First-principles data

| Crystal | Case | Method | Remark | Log10 of the rate constant of crossing the barrier in s⁻¹ (from an intermediate, 100 °C) | Log10 of the rate constant of crossing the barrier in s⁻¹ (from an intermediate, 200 °C) | Log10 of the rate constant of crossing the barrier in s⁻¹ (from an intermediate, 300 °C) | Log10 of the rate constant of crossing the barrier in s⁻¹ (from an intermediate, 400 °C) |
|---|---|---|---|---|---|---|---|
| low-cristobalite SiO2(101) carrying 4.9 single (Q³) SiOH groups per 100 Å² | reaction Zr-O-H* + SiH3(NiPr2) → Zr-O-SiH3* + HNiPr2 (next cycle's ligand exchange; following O-H* + ZrCl4 → O-ZrCl3* + HCl and then O-ZrCl3* + H2O → O-ZrCl2(OH)* + HCl and then O-ZrCl2(OH)* + H2O → O-ZrCl(OH)2* + HCl and then O-ZrCl(OH)2* + H2O → O-Zr(OH)3* + HCl; the grafted Zr is bonded to one O and one OH of the surface), lateral cell size 1.63 nm² | transition-state theory on rev-vdW-DF2//r²SCAN+rVV10 | r2SCAN+rVV10 missed its lab check on barriers; a higher saddle may lie on the way; the products lie above the transition state | 7.3 | 8.2 | 8.7 | 9.1 |